Calculated properties

We ran ωB97M-V//ωB97X-D3(BJ) on the gas-phase ion-pair formation e⁻ + NiCl2(py) → NiCl(py)⁺ + Cl⁻ + e⁻ (py: pyridine) (remark: not checked against measurements) and found that its reaction threshold energy from thermochemistry at 0 K is 7.12 eV. When the As_Si–O_i complex in 4H-SiC (4H, q = +1, Si site (4 × C at 1.88–1.89 Å) + C site (4 × Si at 1.88–1.90 Å)) is calculated with r2SCAN, the atoms-in-molecules (AIM) charge of one carbon atom 2.8 Å from the defect's center is -2.75 e, the atoms-in-molecules (AIM) charge of one carbon atom 2.9 Å from the defect's center is -2.26 e, the atoms-in-molecules (AIM) charge of one carbon atom 3.0 Å from the defect's center is -2.70 e, the atoms-in-molecules (AIM) charge of one silicon atom 3.0 Å from the defect's center is 2.73 e, the atoms-in-molecules (AIM) charge of one silicon atom 3.2 Å from the defect's center is 2.73 e and the atoms-in-molecules (AIM) charge of one carbon atom 3.5 Å from the defect's center is -2.71 e. When InGaZnO4:Ti (R3m, 11.1% substitution on the Zn site, [Ti] = 1.4×10²¹ cm⁻³) (crystal with separate Ga and Zn layers, neutral dopants in a periodic supercell, undoped r2SCAN lattice parameters, without SOC) is calculated with TASK on r2SCAN geometries (remark: not checked against measurements), the mean energy of the lowest majority-spin Ti d level in the conduction band (above the valence band edge) is 3.83 eV, the bottom of the lowest majority-spin Ti d level in the conduction band (above the valence band edge) is 3.82 eV, the top of the lowest majority-spin Ti d level in the conduction band (above the valence band edge) is 3.85 eV, the degree of filling of the lowest majority-spin titanium d impurity level in the conduction band is 95 % and the share on Ti of the lowest majority-spin Ti d level in the conduction band is 85 %. When dicarbonyl(methylcyclopentadienyl)(nitrosyl)molybdenum adsorbed on Cu(111) (clean surface) (A = 0.88 nm² per cell) is calculated with rev-vdW-DF2//r2SCAN+rVV10 (remark: this method missed its lab check on desorption), the molecular adsorption energy (negative if bound) is -0.74 eV.